Formula	System	Theory	Remark	log10 of the per-bond transition state theory rate in s⁻¹ at 80 °C in 1 M etchant
the aqueous cleavage of the Si-N bond of Si(NH2)F2-NHSiH3 (a cluster model of silicon nitride) by F⁻	3 further explicit waters, etchant at 1 mol/L, associative path	ωB97M-V/C-PCM//B3LYP-D4	this method missed its lab check; the change with temperature is unreliable; ωB97M-V's Si-N barriers are far below those from measured etch rates	3.7